DFT results

* CaCe3Se2S2 (Cmmm, no. 65), SL with (m, n) = (1, 1): r²SCAN magnetization M 0.39 Bohr magnetons per atom
* NbIrCo2 (Ama2, no. 40): LDA magnetization M 0.00 Bohr magnetons per atom